Relaxed structures from a DFT study of interstitial B near the interface of SiO2 on Si(001) (model 2)

They can include metastable forms and reference structures, such as a clean host or a free molecule. Learned potentials proposed many of the starting structures, and made any amorphous part.

A periodic cell (BH6O84Si167, net moment 1 μB), relaxed in r2SCAN:
258
Lattice="12.1738 0 0 0 12.1738 0 0.0833 -0.0539 29.9199" pbc="T T T"
H 12.087 8.133 0.052
Si 9.03 6.93 0.251
Si 6.993 10.722 0.555
Si 4.08 5.229 0.683
O 7.814 7.908 0.707
Si 0.91 0.378 0.847
O 8.577 5.548 0.96
H 3.51 1.203 1.146
Si 10.041 2.973 1.096
O 3.869 6.784 1.071
Si 11.143 7.721 1.106
Si 4.894 1.738 1.233
Si 0.004 4.06 1.218
O 2.028 11.395 1.156
Si 10.885 11.606 1.267
O 2.977 9.072 1.899
Si 7.291 8.828 1.976
Si 6.134 0.033 2.225
Si 1.12 2.306 2.312
Si 8.722 4.55 2.251
Si 4.722 3.735 2.382
Si 3.533 7.624 2.43
Si 9.912 1.117 2.494
Si 12.044 6.028 2.468
Si 10.985 9.622 2.476
Si 2.503 10.536 2.466
Si 6.729 4.232 3.549
Si 5.577 7.97 3.528
Si 7.925 0.623 3.647
Si 9.028 9.153 3.636
Si 4.346 11.465 3.626
Si 2.95 2.967 3.693
Si 1.789 6.633 3.708
Si 10.271 5.412 3.833
Si 0.63 10.185 3.839
Si 11.64 1.774 3.89
Si 6.13 6.09 4.905
Si 3.677 1.126 4.99
Si 7.308 2.436 5.003
Si 9.641 7.307 5.05
Si 4.94 9.685 5.03
Si 8.501 10.957 5.031
Si 2.389 4.797 5.062
Si 0.053 12.068 5.144
Si 10.971 3.612 5.176
Si 1.223 8.388 5.173
Si 4.296 5.433 6.313
Si 1.903 0.517 6.437
Si 5.495 1.779 6.363
Si 9.114 2.982 6.442
Si 7.863 6.657 6.408
Si 11.506 7.838 6.438
Si 3.109 9.048 6.406
Si 6.717 10.317 6.412
Si 10.347 11.492 6.421
Si 0.621 4.22 6.502
Si 4.897 3.613 7.719
Si 3.694 7.226 7.745
Si 9.75 1.14 7.782
Si 1.256 2.35 7.793
Si 8.507 4.827 7.768
Si 12.153 6.043 7.826
Si 7.299 8.485 7.769
Si 10.956 9.673 7.794
Si 2.503 10.866 7.785
Si 6.12 12.137 7.752
Si 7.941 0.522 9.141
Si 11.592 1.717 9.145
Si 3.09 2.991 9.116
Si 6.705 4.191 9.132
Si 1.851 6.671 9.121
Si 5.492 7.852 9.125
Si 9.124 9.068 9.135
Si 0.648 10.268 9.125
Si 4.328 11.497 9.125
Si 10.326 5.412 9.154
Si 3.7 1.141 10.464
Si 7.32 2.34 10.483
Si 10.949 3.556 10.468
Si 2.476 4.839 10.45
Si 6.13 6.042 10.478
Si 9.743 7.264 10.495
Si 1.264 8.479 10.53
Si 4.92 9.674 10.496
Si 8.549 10.877 10.524
Si 0.035 12.053 10.525
Si 1.903 0.494 11.836
Si 9.142 2.916 11.849
Si 0.625 4.218 11.751
Si 4.308 5.445 11.822
Si 5.506 1.713 11.85
Si 7.941 6.651 11.864
Si 11.56 7.891 11.853
Si 3.113 9.106 11.882
Si 6.737 10.246 11.882
Si 10.387 11.417 11.912
Si 1.286 2.392 13.045
Si 4.927 3.591 13.134
Si 8.536 4.782 13.148
Si 12.154 6.026 13.108
Si 9.766 1.081 13.223
Si 3.774 7.28 13.207
Si 6.05 12.036 13.233
Si 7.409 8.469 13.287
Si 2.497 10.887 13.316
Si 10.976 9.616 13.385
Si 11.701 1.75 14.412
Si 3.071 3.014 14.415
Si 1.819 6.725 14.358
Si 7.902 0.385 14.538
Si 6.736 4.176 14.518
Si 10.357 5.35 14.489
Si 5.62 7.867 14.648
Si 0.672 10.29 14.706
Si 9.17 8.922 14.835
Si 4.3 11.474 14.756
Si 2.434 4.909 15.625
Si 7.416 2.302 15.77
Si 11.078 3.535 15.769
Si 0.122 0.078 15.926
Si 3.663 1.313 15.888
Si 6.085 5.936 15.963
Si 1.29 8.374 15.959
Si 9.724 6.891 16.127
Si 8.516 10.853 16.108
Si 4.947 9.577 16.17
Si 9.456 2.31 16.882
Si 10.222 0.08 17.022
Si 0.638 4.48 17.025
Si 3.986 5.996 16.983
Si 5.54 2.065 17.098
O 7.182 5.904 17.236
Si 11.739 7.338 17.185
Si 1.852 0.892 17.341
Si 3.267 8.262 17.28
B 8.501 5.776 17.522
Si 6.782 10.086 17.634
O 0.168 5.907 17.744
O 5.479 3.484 17.907
O 5.644 0.916 18.215
H 2.281 11.931 18.2
Si 1.611 3.009 18.524
O 11.354 8.266 18.474
Si 4.377 4.438 18.627
O 8.927 4.949 18.551
O 3.016 8.546 18.883
O 3.122 3.463 18.952
Si 5.973 11.783 19.07
Si 10.486 11.743 19.247
O 9.791 10.277 19.317
O 8.85 7.924 19.413
Si 7.325 8.573 19.45
Si 10.25 8.752 19.537
O 8.029 2.587 19.705
O 6.26 7.358 19.67
O 4.566 11.338 19.749
O 12.027 11.661 19.797
O 0.811 3.18 19.92
Si 8.927 3.947 19.864
O 4.989 5.046 19.998
O 7.036 0.106 20.202
O 9.639 0.54 20.225
O 10.42 3.399 20.227
Si 2.887 8.348 20.485
Si 8.19 1.185 20.556
H 7.243 9.443 20.65
Si 5.367 6.46 20.692
O 2.257 0.117 20.791
O 1.397 7.857 20.871
Si 11.803 2.964 20.975
O 4.011 7.295 21.02
O 10.983 8.728 20.962
Si 3.554 11.306 21.007
Si 0.648 0.056 21.103
O 8.335 4.755 21.139
O 3.068 9.78 21.199
O 12.069 1.442 21.487
Si 12.189 7.956 21.705
O 11.634 6.45 21.849
H 8.163 1.457 21.993
O 6.228 6.05 22.012
O 11.924 3.872 22.294
O 0.549 11.221 22.34
O 4.422 11.695 22.299
Si 7.306 4.888 22.39
O 6.581 3.461 22.709
Si 11.869 5.325 22.967
O 0.202 8.747 23.114
Si 12.203 10.305 23.545
O 4.977 1.589 23.708
O 8.132 5.268 23.735
O 1.085 5.69 23.685
Si 4.557 0.039 23.811
O 10.657 10.722 23.795
Si 6.11 2.67 24.055
O 10.72 5.429 24.081
O 3.12 12.01 24.522
Si 9.372 4.829 24.692
O 5.67 11.412 24.652
O 7.332 1.888 24.79
O 9.547 3.215 24.755
O 8.161 10.661 24.791
O 0.932 10.572 24.87
O 3.178 5.186 25.006
O 5.532 6.364 24.955
O 6.287 8.88 24.962
Si 9.687 11.104 25.031
O 5.463 3.756 25.05
O 9.65 0.553 25.207
Si 1.589 5.357 25.171
Si 8.826 1.934 25.43
Si 6.684 10.394 25.366
Si 4.689 5.09 25.49
Si 2.353 11.014 25.526
O 0.913 3.938 25.614
Si 5.995 7.599 25.887
O 3.267 9.721 25.875
O 9.189 5.453 26.169
O 1.211 6.593 26.159
O 10.266 10.2 26.238
O 2.881 2.432 26.506
O 7.318 7.225 26.737
O 0.414 1.524 26.841
Si 1.347 2.874 26.764
O 4.8 7.906 26.93
O 8.74 2.209 27.019
O 6.625 10.519 26.999
O 2.117 11.728 26.953
H 3.587 2.573 27.146
O 4.681 5.133 27.108
Si 8.217 6.02 27.324
Si 3.673 8.995 27.277
O 11.959 8.475 27.478
Si 1.035 7.402 27.558
Si 11.081 9.855 27.578
Si 0.856 0.207 27.712
O 7.252 4.791 27.776
O 2.363 8.278 27.897
O 11.966 11.18 27.89
O 5.379 2.886 28.076
O 1.16 3.655 28.149
Si 5.715 4.48 28.149
O 5.456 0.269 28.282
O 4.36 10.037 28.326
Si 5.781 10.842 28.374
O 9.245 0.128 28.504
Si 8.842 1.698 28.533
O 9.084 6.595 28.565
O 0.878 6.244 28.701
O 9.956 9.756 28.767
Si 5.825 1.653 29.047
O 1.226 0.733 29.2
O 7.419 1.806 29.287
Si 1.282 4.765 29.294
O 9.847 2.617 29.406
O 5.447 5.093 29.61
Si 9.355 11.068 29.592
O 2.841 4.723 29.782

A periodic cell (BH6O84Si167, charge +1), relaxed in r2SCAN:
258
Lattice="12.1738 0 0 0 12.1738 0 0.0833 -0.0539 29.9199" pbc="T T T"
H 12.089 8.135 0.056
Si 9.031 6.932 0.248
Si 6.991 10.724 0.555
Si 4.072 5.228 0.683
O 7.816 7.913 0.702
Si 0.904 0.38 0.848
O 8.572 5.555 0.965
H 3.505 1.202 1.148
Si 10.035 2.975 1.093
O 3.859 6.782 1.073
Si 11.141 7.722 1.106
Si 4.889 1.737 1.233
Si 12.172 4.061 1.215
O 2.023 11.397 1.159
Si 10.88 11.608 1.268
O 2.97 9.072 1.903
Si 7.289 8.828 1.971
Si 6.13 0.033 2.226
Si 8.715 4.551 2.249
Si 1.113 2.308 2.312
Si 4.715 3.734 2.382
Si 3.526 7.624 2.43
Si 9.906 1.119 2.494
Si 12.038 6.028 2.468
Si 10.98 9.623 2.476
Si 2.497 10.537 2.466
Si 6.722 4.233 3.547
Si 5.573 7.971 3.525
Si 7.919 0.625 3.647
Si 9.022 9.154 3.636
Si 4.341 11.466 3.626
Si 2.943 2.968 3.693
Si 1.782 6.634 3.709
Si 10.265 5.412 3.832
Si 0.623 10.187 3.84
Si 11.633 1.776 3.889
Si 6.122 6.09 4.903
Si 3.67 1.127 4.989
Si 7.301 2.438 5.002
Si 9.634 7.308 5.048
Si 4.934 9.685 5.028
Si 8.492 10.959 5.031
Si 2.383 4.799 5.063
Si 0.046 12.07 5.143
Si 10.965 3.614 5.175
Si 1.216 8.389 5.173
Si 4.29 5.436 6.313
Si 1.895 0.519 6.435
Si 5.487 1.782 6.361
Si 9.107 2.984 6.439
Si 7.855 6.659 6.405
Si 11.498 7.84 6.437
Si 3.103 9.049 6.405
Si 6.707 10.32 6.413
Si 10.339 11.493 6.419
Si 0.614 4.223 6.5
Si 4.889 3.615 7.718
Si 3.688 7.229 7.747
Si 9.741 1.142 7.778
Si 1.249 2.352 7.79
Si 8.499 4.83 7.765
Si 12.145 6.046 7.823
Si 7.29 8.487 7.766
Si 10.948 9.676 7.793
Si 2.495 10.868 7.782
Si 6.106 12.141 7.754
Si 7.933 0.524 9.137
Si 11.584 1.719 9.139
Si 3.08 2.994 9.114
Si 6.697 4.195 9.13
Si 1.841 6.674 9.119
Si 5.485 7.859 9.127
Si 9.115 9.069 9.131
Si 0.642 10.269 9.122
Si 4.311 11.503 9.131
Si 10.316 5.416 9.15
Si 2.467 4.841 10.447
Si 3.68 1.15 10.473
Si 7.31 2.341 10.477
Si 10.939 3.558 10.461
Si 6.122 6.045 10.476
Si 9.736 7.267 10.493
Si 1.259 8.482 10.529
Si 4.91 9.683 10.501
Si 8.539 10.879 10.519
Si 0.029 12.056 10.519
Si 0.609 4.227 11.745
Si 5.495 1.721 11.845
Si 9.132 2.921 11.843
Si 4.296 5.454 11.816
Si 11.554 7.896 11.849
Si 1.878 0.502 11.853
Si 7.934 6.657 11.861
Si 3.104 9.111 11.885
Si 6.732 10.254 11.886
Si 10.385 11.407 11.899
Si 1.257 2.413 13.058
Si 4.905 3.596 13.122
Si 8.527 4.784 13.143
Si 12.155 6.034 13.104
Si 9.752 1.07 13.199
Si 3.768 7.284 13.208
Si 6.03 12.046 13.235
Si 7.401 8.472 13.286
Si 2.489 10.892 13.323
Si 10.974 9.618 13.383
Si 11.666 1.726 14.43
Si 3.055 3.022 14.419
Si 1.815 6.731 14.361
Si 7.91 0.358 14.528
Si 6.711 4.202 14.5
Si 10.347 5.37 14.48
Si 5.613 7.871 14.648
Si 0.669 10.28 14.712
Si 9.17 8.92 14.824
Si 4.291 11.472 14.766
Si 2.443 4.922 15.629
Si 7.356 2.302 15.73
Si 11.11 3.584 15.78
Si 0.124 0.064 15.945
Si 3.64 1.314 15.885
Si 6.083 5.945 15.968
Si 1.297 8.373 15.97
Si 9.732 6.909 16.121
Si 8.505 10.832 16.114
Si 4.944 9.575 16.176
Si 9.466 2.228 16.643
Si 10.225 0.022 17.049
Si 3.991 5.998 16.997
Si 5.506 2.052 17.112
Si 0.676 4.489 17.059
O 7.198 5.89 17.224
Si 11.745 7.342 17.19
Si 3.269 8.264 17.299
Si 1.846 0.889 17.364
B 8.522 5.776 17.488
Si 6.78 10.072 17.638
O 0.163 5.905 17.753
O 5.507 3.478 17.901
O 5.608 0.892 18.207
H 2.279 11.919 18.208
O 8.983 4.923 18.484
O 11.357 8.265 18.476
Si 1.632 3.005 18.556
Si 4.399 4.431 18.628
O 3.16 3.43 18.934
O 3.015 8.547 18.896
Si 5.976 11.768 19.068
O 9.803 10.27 19.316
Si 10.503 11.73 19.292
O 8.856 7.917 19.416
O 8.144 2.543 19.511
Si 7.331 8.562 19.455
Si 10.258 8.742 19.549
O 6.262 7.349 19.653
Si 8.968 3.935 19.807
O 4.588 11.314 19.77
O 12.05 11.649 19.801
O 0.863 3.228 19.957
O 5.006 5.034 19.997
O 7.067 0.122 20.157
O 10.463 3.4 20.18
O 9.667 0.523 20.273
Si 8.215 1.208 20.492
Si 2.892 8.338 20.501
Si 5.381 6.453 20.691
H 7.244 9.435 20.651
O 2.279 0.105 20.793
O 1.403 7.846 20.882
Si 11.828 2.977 20.98
O 4.022 7.282 21.017
O 10.994 8.723 20.968
Si 3.572 11.291 21.029
Si 0.673 0.052 21.112
O 8.305 4.678 21.075
O 3.079 9.768 21.217
O 12.097 1.448 21.459
Si 12.197 7.951 21.722
H 8.134 1.604 21.894
O 11.632 6.449 21.866
O 6.263 6.046 21.992
O 11.898 3.872 22.305
O 4.441 11.687 22.314
Si 7.319 4.861 22.365
O 0.555 11.228 22.35
O 6.568 3.456 22.703
Si 11.877 5.327 22.987
O 0.211 8.753 23.12
Si 12.205 10.309 23.558
O 4.977 1.589 23.713
O 8.181 5.247 23.678
O 1.107 5.682 23.678
Si 4.561 0.039 23.829
O 10.658 10.723 23.794
Si 6.112 2.667 24.058
O 10.746 5.432 24.116
O 3.118 12.009 24.524
Si 9.385 4.823 24.69
O 5.673 11.416 24.673
O 7.346 1.885 24.772
O 9.561 3.211 24.759
O 8.163 10.664 24.793
O 0.932 10.578 24.881
O 3.193 5.19 25.004
O 5.554 6.357 24.957
O 6.291 8.88 24.967
Si 9.69 11.103 25.035
O 5.478 3.755 25.056
O 9.658 0.551 25.209
Si 1.604 5.355 25.172
Si 8.832 1.93 25.431
Si 6.69 10.392 25.377
Si 4.703 5.089 25.494
Si 2.355 11.016 25.537
O 0.926 3.935 25.607
Si 5.998 7.599 25.892
O 3.268 9.722 25.877
O 9.163 5.454 26.155
O 1.216 6.59 26.156
O 10.27 10.196 26.237
O 2.888 2.436 26.511
O 0.419 1.522 26.836
Si 1.353 2.872 26.762
O 7.314 7.232 26.755
O 4.792 7.898 26.922
O 8.73 2.207 27.018
O 6.634 10.514 27.009
O 2.123 11.73 26.962
O 4.687 5.133 27.111
H 3.589 2.564 27.16
Si 8.212 6.021 27.328
Si 3.671 8.99 27.278
O 11.959 8.471 27.477
Si 1.035 7.399 27.555
Si 11.084 9.852 27.579
Si 0.856 0.208 27.714
O 7.254 4.79 27.789
O 2.361 8.276 27.897
O 11.968 11.178 27.89
O 5.38 2.884 28.081
O 1.152 3.655 28.145
Si 5.717 4.478 28.156
O 5.452 0.265 28.284
O 4.363 10.029 28.328
Si 5.78 10.838 28.378
O 9.247 0.126 28.501
Si 8.838 1.695 28.532
O 9.092 6.589 28.564
O 0.875 6.243 28.7
O 9.958 9.755 28.767
Si 5.823 1.649 29.048
O 1.218 0.738 29.203
O 7.418 1.796 29.291
Si 1.277 4.764 29.29
O 9.841 2.617 29.404
O 5.443 5.09 29.616
Si 9.354 11.066 29.589
O 2.835 4.718 29.782

A periodic cell (BH6O84Si167, charge -1), relaxed in r2SCAN:
258
Lattice="12.1738 0 0 0 12.1738 0 0.0833 -0.0539 29.9199" pbc="T T T"
H 12.132 8.194 0.056
Si 9.074 6.951 0.191
Si 7.023 10.746 0.541
Si 4.124 5.25 0.68
O 7.858 7.932 0.654
Si 0.946 0.401 0.807
O 8.618 5.574 0.909
H 3.537 1.231 1.115
Si 10.062 3.002 1.064
O 3.888 6.806 1.055
Si 11.171 7.755 1.083
O 2.055 11.418 1.141
Si 4.922 1.76 1.219
Si 0.024 4.088 1.227
Si 10.915 11.638 1.242
Si 7.325 8.84 1.935
O 2.999 9.103 1.881
Si 6.153 0.054 2.212
Si 8.744 4.589 2.214
Si 1.143 2.328 2.292
Si 4.747 3.756 2.374
Si 3.554 7.654 2.413
Si 9.928 1.148 2.463
Si 12.062 6.069 2.457
Si 11.004 9.655 2.457
Si 2.523 10.565 2.455
Si 6.752 4.276 3.524
Si 5.601 8.006 3.502
Si 7.941 0.663 3.627
Si 9.044 9.189 3.611
Si 4.361 11.5 3.614
Si 2.964 3.006 3.677
Si 1.807 6.679 3.695
Si 10.28 5.459 3.809
Si 0.645 10.225 3.825
Si 11.651 1.81 3.864
Si 6.146 6.13 4.886
Si 3.688 1.169 4.971
Si 7.322 2.482 4.98
Si 2.405 4.845 5.045
Si 9.651 7.351 5.036
Si 4.953 9.72 5.012
Si 8.508 10.995 5.006
Si 10.984 3.658 5.146
Si 0.056 12.111 5.125
Si 1.237 8.432 5.163
Si 5.5 1.838 6.34
Si 4.309 5.491 6.299
Si 1.905 0.573 6.41
Si 9.123 3.041 6.416
Si 7.87 6.706 6.396
Si 11.515 7.89 6.425
Si 3.119 9.101 6.399
Si 6.724 10.365 6.393
Si 10.343 11.547 6.401
Si 0.63 4.277 6.475
Si 6.12 0.019 7.721
Si 4.903 3.674 7.705
Si 3.703 7.282 7.744
Si 9.747 1.206 7.758
Si 1.268 2.411 7.764
Si 8.515 4.878 7.759
Si 12.16 6.094 7.812
Si 7.293 8.533 7.755
Si 10.951 9.732 7.771
Si 2.499 10.933 7.764
Si 7.925 0.609 9.111
Si 11.598 1.794 9.105
Si 3.092 3.058 9.103
Si 6.703 4.26 9.124
Si 10.334 5.467 9.146
Si 1.856 6.721 9.113
Si 5.49 7.925 9.136
Si 9.117 9.125 9.109
Si 0.635 10.346 9.1
Si 4.322 11.58 9.098
Si 3.727 1.224 10.455
Si 7.301 2.414 10.485
Si 10.962 3.61 10.461
Si 2.468 4.888 10.461
Si 6.117 6.102 10.485
Si 9.733 7.323 10.474
Si 1.243 8.547 10.486
Si 4.894 9.774 10.485
Si 8.538 10.958 10.464
Si 0.039 12.153 10.49
Si 1.92 0.587 11.796
Si 9.141 2.978 11.824
Si 0.621 4.263 11.783
Si 4.298 5.482 11.841
Si 11.554 7.951 11.819
Si 3.065 9.184 11.848
Si 6.715 10.416 11.837
Si 10.365 11.527 11.839
Si 5.493 1.831 11.9
Si 7.933 6.729 11.856
Si 1.319 2.433 13.08
Si 8.518 4.829 13.122
Si 12.105 6.089 13.11
Si 3.685 7.335 13.149
Si 9.735 1.143 13.209
Si 7.347 8.622 13.178
Si 6.1 0.009 13.292
Si 4.911 3.683 13.256
Si 10.989 9.745 13.269
Si 2.483 10.986 13.27
Si 11.688 1.765 14.348
Si 1.77 6.745 14.369
Si 10.296 5.429 14.497
Si 5.526 7.983 14.493
Si 3.048 3.058 14.558
Si 6.796 4.243 14.597
Si 9.125 9.2 14.638
Si 0.639 10.419 14.639
Si 7.913 0.623 14.677
Si 4.294 11.539 14.707
Si 11.12 3.559 15.657
Si 2.405 4.993 15.759
Si 6.351 6.223 15.796
Si 9.382 7.165 15.813
Si 1.179 8.472 15.851
Si 0.06 0.143 15.952
Si 3.728 1.285 15.971
Si 7.619 2.55 16.046
Si 4.864 9.615 16.077
Si 8.515 10.991 16.14
O 7.859 6.721 16.416
Si 4.173 6.071 16.975
Si 11.436 7.634 16.996
Si 0.417 4.833 17.056
Si 10.214 0.19 17.205
Si 5.635 2.051 17.199
Si 3.195 8.278 17.221
Si 1.881 0.767 17.347
Si 6.728 10.007 17.532
Si 9.737 2.579 17.552
B 11.602 3.303 17.626
O 12.167 6.308 17.621
O 5.142 3.331 18.082
H 2.252 11.708 18.102
O 6.077 0.927 18.291
O 11.164 8.615 18.261
Si 1.204 2.743 18.496
Si 4.049 4.405 18.605
O 2.593 3.677 18.721
O 2.972 8.6 18.825
O 8.845 3.005 18.912
Si 6.059 11.68 19.038
O 8.784 7.849 19.274
Si 7.207 8.341 19.265
O 6.217 7.031 19.401
Si 10.518 11.649 19.388
Si 10.141 8.712 19.497
O 9.708 10.25 19.592
O 4.562 11.468 19.651
O 12.077 11.62 19.893
O 0.698 2.669 20.047
O 4.618 4.941 20.041
O 7.126 11.759 20.262
Si 2.925 8.378 20.428
O 9.712 0.384 20.46
Si 8.876 3.105 20.52
H 6.984 9.106 20.518
Si 5.285 6.325 20.558
O 10.945 8.377 20.837
O 2.312 0.059 20.872
O 4.061 7.328 20.919
O 1.441 7.922 20.875
Si 3.656 11.315 20.975
Si 8.232 0.373 21.131
O 10.394 3.011 21.076
O 8.202 4.472 21.095
O 7.931 1.958 21.189
O 3.234 9.775 21.161
Si 0.735 12.044 21.229
Si 11.937 2.643 21.35
Si 12.198 7.769 21.635
O 11.861 6.195 21.724
O 12.216 1.153 21.939
O 6.204 5.975 21.859
O 4.565 11.722 22.246
Si 7.224 4.804 22.346
O 0.677 10.838 22.284
O 0.229 3.708 22.471
H 8.244 11.962 22.473
O 6.385 3.497 22.825
Si 12.03 5.19 22.962
O 12.195 8.505 23.098
Si 12.197 10.073 23.524
O 8.117 5.242 23.645
Si 4.564 -0.017 23.792
O 4.883 1.559 23.836
O 1.097 5.782 23.796
O 10.7 10.666 23.771
O 10.729 5.285 23.907
Si 6.034 2.637 24.143
O 3.101 11.825 24.404
Si 9.368 4.785 24.578
O 5.693 11.386 24.647
O 9.502 3.168 24.687
O 7.297 1.834 24.793
O 0.947 10.326 24.846
O 8.194 10.586 24.786
O 5.56 6.327 24.986
O 6.277 8.859 24.96
Si 9.717 11.061 24.998
O 3.204 5.163 25.062
O 9.637 0.511 25.164
O 5.454 3.694 25.216
Si 1.625 5.383 25.244
Si 8.807 1.893 25.392
Si 6.707 10.366 25.355
Si 2.343 10.883 25.467
Si 4.711 5.072 25.556
O 0.931 3.967 25.668
Si 6.025 7.581 25.896
O 3.299 9.649 25.897
O 9.215 5.441 26.062
O 1.292 6.614 26.245
O 10.313 10.183 26.22
O 2.878 2.384 26.578
O 7.381 7.23 26.701
O 0.418 1.535 26.84
Si 1.356 2.88 26.799
O 2.082 11.691 26.84
O 8.766 2.195 26.982
O 4.864 7.896 26.98
O 6.662 10.516 26.988
H 3.613 2.652 27.139
O 4.701 5.176 27.172
Si 8.282 6.011 27.256
Si 3.725 8.979 27.316
O 12.01 8.493 27.514
Si 1.088 7.426 27.629
Si 11.109 9.86 27.576
Si 0.883 0.2 27.669
O 7.3 4.807 27.748
O 11.976 11.195 27.89
O 2.421 8.291 27.98
O 5.422 2.918 28.088
O 1.165 3.662 28.185
Si 5.771 4.508 28.169
O 5.505 0.291 28.26
O 4.402 10.062 28.327
Si 5.826 10.862 28.361
O 9.276 0.139 28.483
Si 8.876 1.71 28.504
O 9.153 6.587 28.503
O 0.911 6.263 28.763
O 9.972 9.767 28.754
Si 5.865 1.672 29.038
O 1.3 0.712 29.153
O 7.461 1.823 29.273
Si 1.322 4.775 29.324
O 9.881 2.64 29.369
O 5.519 5.117 29.636
Si 9.383 11.086 29.578
O 2.897 4.727 29.765
